Simulation summary

As measured, SiO2 (amorphous) has an ionisation energy of 9.4 eV. At the PBEsol level, the (0001) surface of alpha-quartz SiO2 (P3121) (12.7 Å film) shows an E_vac − E_VBM of 8.4 eV.